{"compound": "BaPdZnIn", "space_group": "R3m", "method": "DFT-r2SCAN", "real relative permittivity (n² − k²) at 633 nm": -9.0, "imaginary part of the dielectric constant at a wavelength of 633 nm": 10}
{"compound": "rhombohedral Ti3Ta3Ir2", "space_group": "R32", "method": "DFT-r2SCAN", "real relative permittivity (n² − k²) at 633 nm": -2.5, "imaginary part of the dielectric constant at a wavelength of 633 nm": 36}
{"compound": "Li6CdPb", "space_group": "R-3m", "method": "DFT-r2SCAN", "real relative permittivity (n² − k²) at 633 nm": -9.3, "imaginary part of the dielectric constant at a wavelength of 633 nm": 5.8}
{"compound": "orthorhombic La3Ir2Ge3", "space_group": "Cmcm", "method": "DFT-r2SCAN", "real relative permittivity (n² − k²) at 633 nm": 4.5, "imaginary part of the dielectric constant at a wavelength of 633 nm": 15}
{"compound": "monoclinic La4BiAs2Se", "space_group": "P2/m", "method": "r²SCAN+rVV10", "real relative permittivity (n² − k²) at 633 nm": 8.8, "imaginary part of the dielectric constant at a wavelength of 633 nm": 6.8}
{"compound": "rhombohedral Ca2Rh3Ga", "space_group": "R-3m", "method": "DFT-r2SCAN", "real relative permittivity (n² − k²) at 633 nm": -6.1, "imaginary part of the dielectric constant at a wavelength of 633 nm": 23}
{"compound": "monoclinic Sc6SnSe5", "space_group": "C2/m", "method": "DFT-r2SCAN", "real relative permittivity (n² − k²) at 633 nm": 4.5, "imaginary part of the dielectric constant at a wavelength of 633 nm": 9.4}
{"compound": "ZrCd", "space_group": "P4/nmm", "method": "DFT-r2SCAN", "real relative permittivity (n² − k²) at 633 nm": 2.8, "imaginary part of the dielectric constant at a wavelength of 633 nm": 24}